Hf2W3Tc2Zn [P4/mmm, no. 123]
functional: r2SCAN
calculated electronic band gap: 0.00 eV

Na2BeO2 [I-42d]
functional: HSE06
calculated electronic band gap: 5.12 eV

TlFeTe2 [P2_1/c, no. 14]
functional: HSE06
calculated electronic band gap: 1.32 eV
observed: TlFeTe2 (phase not stated): band gap 0.42 eV (electrical conductivity vs temperature)

Ba2Y2S5 [P21/m]
functional: HSE06
calculated electronic band gap: 2.38 eV

BeP [P42/mnm]
functional: r2SCAN+rVV10
calculated electronic band gap: 1.31 eV

NbAuSn2 [P-1, no. 2]
functional: r2SCAN
calculated electronic band gap: 0.00 eV

Cs8Pb3Sn2S4 [P1, no. 1], start: r²SCAN
functional: GW (G0W0 from r2SCAN)
calculated electronic band gap: 1.85 eV

MoGe [Pnma], no spin
functional: r2SCAN+rVV10
calculated electronic band gap: 0.00 eV